Calculated properties

r2SCAN+U predicts that Na2MgMnO4 (space group P2/m) has a bulk modulus K of 123 GPa.
r2SCAN+rVV10 gives Ga4SnSb2Te (space group I-42m) a bulk modulus K of 51 GPa.
DFT-r2SCAN predicts that rhombohedral ordered Ga₁.₅Al₀.₅O₃ (space group R3̄, #148) has a bulk modulus K of 240 GPa.
DFT-r2SCAN gives chalcopyrite-type BeSiP₂ a bulk modulus K of 100 GPa.
DFT-PBEsol gives tetragonal PbZrO₄ (space group I4₁/a, #88) a bulk modulus K of 170 GPa.
DFT-r2SCAN predicts that tetragonal CaFe₄Al₈ (space group I4/mmm, #139) has a bulk modulus K of 102 GPa.
r2SCAN+rVV10 gives beta-ZnC₂O₄ a bulk modulus K of 63 GPa.
DFT-r2SCAN gives ZnTi6N4 (space group Cmcm) a bulk modulus K of 215 GPa.